- Ge3Si (space group P3m1), -2.25% biaxial strain parallel to (0001): DFT (PBE) (remark: doubtful: so small a gap may close between the k-points) calculated bandgap energy 0.02 eV
- cubic perovskite BaTiO3, +2.25% shear, axes [001] and [110]: GW (G0W0 from PBE) calculated bandgap energy 2.97 eV; vs observed: unstrained BaTiO3 (Pm-3m): band gap = 3.41 eV (thermal gap from high-temperature equilibrium conductivity (above 600 C), conductivity minimum vs PO2)